TaW2ZrSe5S3 (Pm) by DFT-LDA (remark: doubtful: it includes the strain energy of another functional's geometry) → energy of mixing ΔE_mix (reference states: TaW2ZrS8 and TaW2ZrSe8, both in space group Pmm2) 1.724 meV atom⁻¹